{"compound": "WCu4", "space_group": "C2/m", "method": "DFT-HSE06", "volume [Å³ per atom]": 13.1}
{"compound": "SOD-magnesium oxide", "method": "PET-OMAD-S (machine-learned potential)", "Hill-averaged shear modulus GH [GPa]": 31.19, "Hill-averaged Young's modulus [GPa]": 84.47, "single-crystal elastic constant C11 [GPa]": 182.4, "single-crystal elastic constant C12 [GPa]": 53.66, "single-crystal elastic constant C44 [GPa]": 18.30, "Hill-averaged Poisson ratio": 0.354, "lab value": "MgO (Fm-3m): shear modulus 129 GPa (treated as isotropic solid), Young's modulus 294.7 GPa (ceramic, 298 K, density 3.506 g/cm3), Poisson's ratio 0.183 (300 K, isotropic average from single-crystal constants)"}
{"compound": "tantalum niobium selenide (TaNb3Se2)", "space_group": "P4mm", "system": "(001) in-plane biaxial strain of +3%", "method": "r2SCAN+D3(BJ)", "remark": "without LO-TO splitting", "highest optical phonon frequency at Γ [1/cm]": 260}
{"compound": "BaSrI2Br2", "space_group": "Pmn2_1", "method": "DFT-r2SCAN", "ρ [g cm⁻³]": 4.916, "mean NN distance [Å]": 3.330, "unit cell dimension a [Å]": 4.994, "b-axis length [Å]": 8.648, "c [Å]": 9.989, "average nearest-neighbor distance around Ba (CN = 9) [Å]": 3.501}